First-principles data

| compound | space group | case | functional | remark | result |
|---|---|---|---|---|---|
| monoclinic HfO2 | P21/c | Cr on Hf's site, in its lowest form at each charge | HSE06 | the supercell may bias an open shell's anisotropy; not checked against measurements | formation enthalpy change ΔHf of the defect (q = -2, EF = E_VBM) at -1.5% hydrostatic volumetric strain 88 meV; formation enthalpy change ΔHf of the defect (q = -2, EF = E_VBM) at +1.5% hydrostatic volumetric strain -74 meV; E_form(ε_biax = -2%) − E_form(ε_biax = 0), (001) plane, q = -2, EF = EV 375 meV; E_form(ε_biax = +2%) − E_form(ε_biax = 0), (001) plane, q = -2, EF = EV -295 meV; ΔE^f (q = -2, EF = Ev, σ ∥ [100], ε = -1%) 83 meV; ΔE^f (q = -2, EF = Ev, σ ∥ [100], ε = +1%) -89 meV |
| bare W(110) | - | surface W atom (bonded to H and 10 W, and to 2 C of the adsorbate; 0.1 Å above the adsorbate-free surface's top heavy atom) beside reacted acetic acid (split into C2H4O (on W) and O (on W)), coverage 0.88 per nm² | PBEsol ΔSCF on r2SCAN+rVV10 geometries | its lab check passed, but had no case like this; other products may be lower | binding energy Eb of the tungsten 4f7/2 level with respect to the Fermi energy after calibration to one experimental line 31.27 eV; W 4f7/2 binding energy shift relative to the substrate peak -0.12 eV |
| cubic Mo (molybdenum) | Im-3m | under a constant hydrostatic tension of 2 GPa, in tension along [100], other stresses relaxed, stress and strain counted from the hydrostatic state | r2SCAN | - | [010] lateral strain at a longitudinal tensile strain of 15% -4.1 % |
| amorphous TiO₂ film surface with an areal OH density of 4.1/nm² | - | reaction C4H9S* + H2O → BuSH + OH* at a full inhibitor layer of butanethiol (bound by BuSH + OH* → C4H9S* + H2O; 2.7 per nm²), 1.46 nm² cell | rev-vdW-DF2//r2SCAN+rVV10 | r2SCAN+rVV10 missed its lab check on layers' densities and losses; one patch of a glass that a learned potential made | barrier height measured from the adsorbed state 0.66 eV; energy of the transition state with respect to the separated reactants -0.10 eV; ΔE_rxn (separated reactants → adsorbed products) -0.72 eV; overall reaction energy, separated reactants to separated products 0.14 eV; energy of desorption of the volatile product 0.86 eV |
| (0001)-oriented 4H-SiC with all top-layer Si atoms capped 1:1 by H | - | F atom (bonded to Si of the surface; accepting an H bond from F) of reacted XeF2 (split into Xe (with no bond to the surface), HF (with H from the slab, with no bond to the surface) and F (on Si)), coverage 1.02 per nm² | HSE06 ΔSCF on r2SCAN+rVV10 geometries | its lab check passed, but had no case like this; other products may be lower | F 1s XPS binding energy referred to the vacuum level of the surface before adsorption and calibrated to a single measured peak 691.23 eV |
| gaseous Sn(allyl)2 | - | name: bis(allyl)tin | binary-encounter-Bethe (BEB) theory on Hartree-Fock orbitals with an ωB97M-V threshold | not checked against measurements | total electron ionization cross section at 50 eV 18.9 Å²; total electron ionization cross section at 70 eV 19.4 Å²; total electron ionization cross section at 100 eV 18.4 Å²; total electron ionization cross section at 200 eV 14.1 Å²; total electron ionization cross section at 500 eV 8.07 Å²; total electron ionization cross section at 1000 eV 4.84 Å² |
| NiSi2 | - | (110) surface, fluorite structure, unreconstructed, terrace ending in a whole Si-Ni-Si layer, vicinal to (111), third lowest-energy edge termination in PBEsol at midway chemical potentials, whose least coordinated atom is Si with 3 neighbours, with 1 more Si atom per period than the crystal and its terraces would have | r2SCAN+rVV10 on rescaled PBEsol geometries | not checked against measurements | surface energy σ (chemical potentials midway between the pure elements' limits) 2.37 J m⁻² |
| gaseous Zr(NEtMe)(OMe)3 | - | - | PBE0-D3(BJ) | - | r(Zr-N) between the central atom and the ligand 2.056 Å; r(Zr-O) between the central atom and the ligand 1.932 Å; IAO partial charge of the central Zr atom 1.56 e; Bader partial charge on the Zr centre 2.58 e |